First-principles data

Li7CBr3 (space group #191) was studied in r2SCAN+rVV10, where its magnetic moment equals 0.00 μB/atom.

orthorhombic cesium strontium chloride (space group #62) was studied in r2SCAN+rVV10, where its magnetic moment equals 0.00 μB/atom.

SrInGa (space group #187) was studied in DFT (r2SCAN), where its magnetic moment equals 0.00 μB/atom.

NaB5C (space group #139) was studied in DFT (r2SCAN), where its magnetic moment equals 0.00 μB/atom.